Simulation summary

Crystal & Symmetry & Case & Theory & Debye temperature derived from elastic moduli [K] \\
\hline
CoAgCu$_4$ intermetallic & #38 & 1 + 1 superlattice & MACE-MPA-0 (machine-learned potential) & 306.2 \\